Computed values

When an unsupported (101) nanosheet comprising 6 cationic layers of orthorhombic Pca21-HfO2 (polar axis c, with 3 H2O taken up on each face and 1 × (H⁺ taken off on the positive face and H⁺ added on the negative face) per 36 Å² cell) is calculated with one-shot HSE06 on r²SCAN+rVV10 orbitals and geometries (remark: not checked against measurements; sensitive to the arrangement of H), the change in ionization potential relative to the bare film (from the bulk VBM, averaged over both surfaces) is -1.26 eV.